TaSnSe4 (P2/m), Ga substituting for Sn, 1 in 4
functional: PBE+D3(BJ)
DOS near EF (about ±0.4 eV): 0.326 states/eV per atom

HfZr3CN3 (P3m1)
functional: r2SCAN
DOS near EF (about ±0.4 eV): 0.248 states/eV per atom